Simulation summary

crystal  symmetry  case  method  remark  electron affinity (EA) [eV]  measured
SrNiF4  -  slab model of the (010) surface, thickness: approx. 7 Å, indexing: ordered cell, substitution: Cl for outermost F  DFT-PBEsol  -  5.75  -
Cs2SnBr4I2  I4/mmm, No. 139  (100) surface plane, d_slab = 15.9 Å  hybrid DFT (HSE06)  -  4.88  -
Ca2MnI6  P-31m, No. 162  2D sheet, 1 monolayer  DFT (LDA)  -  4.13  -
KInO2  P6_3/mmc, No. 194  (11-20) surface plane, d_slab = 8.3 Å  HISS  -  1.54  -
BaTiS4  C2/c, No. 15  (110) surface plane, d_slab = 12.7 Å  DFT-PBEsol  -  3.53  -
Li4ZnN2  R-3m, No. 166  (11-20) surface plane, d_slab = 9.0 Å  hybrid DFT (HSE06)  -  2.19  -
anatase TiO2  -  (110) surface plane, d_slab = 5.3 Å  LAK  -  4.25  TiO2 (anatase, I41/amd): electron affinity 3.9 eV
Rb4BeP2  -  slab model of the (11-20) surface, thickness: approx. 9 Å, indexing: ordered cell, substitution: Mg for outermost Be  HSEsol  -  2.14  -
SnGe  P6_3/mmc, No. 194  (0001) surface plane, 14.1 Å film with H-terminated surfaces  hybrid DFT (HSE06)  -  4.28  -
perite (PbBiO2Cl)  -  (110) surface plane, d_slab = 10.2 Å  LAK  -  2.63  -
Rb2Cu2ZrS4  C2/m, No. 12  (010) surface plane, d_slab = 5.7 Å  DFT (r2SCAN)  -  2.26  -
NaNiO2  P21/c  (010) surface, 4.5 Å film  DFT (r2SCAN)  -  4.02  -
CsScGeBr6  P312, No. 149  (11-20) surface plane, d_slab = 7.0 Å  DFT (r2SCAN)  -  3.49  -
Pb4CdS5  Immm, No. 71  (100) surface plane, d_slab = 4.1 Å  rev-vdW-DF2  doubtful: the cells may differ in a second way, such as a distortion that only some of them made, so their differences needn't come from the stated change  3.29  -
ScAgTe2  R3m, No. 160  (11-20) surface plane, d_slab = 4.2 Å  hybrid DFT (HSE06)  -  3.63  -
SrAu2SiSe4  I222  (100) surface, 6.6 Å film  r2SCAN+D4  -  3.18  -
SrIrCoO6  P312, No. 149  (11-20) surface plane, d_slab = 10.1 Å  DFT (r2SCAN)  doubtful  5.96  -
Mn2NiO8  P-3, No. 147  2D sheet, number of layers: 2  hybrid DFT (HSE06)  -  6.86  -
CaZnAs  C2/m, No. 12  (010) surface plane, d_slab = 4.2 Å  hybrid DFT (HSE06)  -  2.52  -
KGeVCl6  P312, No. 149  (11-20) surface plane, d_slab = 13.0 Å  DFT (LDA)  -  5.21  -
ZrSnS4  C2/c, No. 15  2D sheet, 1 monolayer  r2SCAN+D3(BJ)  -  5.71  -
KNaZnSe2  -  slab model of the (001) surface, thickness: approx. 8 Å, indexing: ordered cell, substitution: S for outermost Se  DFT-PBEsol  -  2.54  -
ScNbO4  C2/m, No. 12  (110) surface plane, d_slab = 3.7 Å  MS-B86bl  -  2.59  -
SrBe2P2  I4/mmm, No. 139  (100) surface plane, d_slab = 9.1 Å  mTASK  -  2.38  -